1. InMnCu$_2$ [No. 225]: optB86b-vdW magnetic moment 0.92 μB per atom; vs experiment: saturation moment per atom = 0.988 μB (L21, spontaneous magnetisation at 4.2 or 5 K)
2. L12 Pd$_3$Fe: PBE0 magnetic moment 1.16 μB per atom; vs experiment: saturation moment per atom = 0.975 μB (Cu3Au type (L1_2))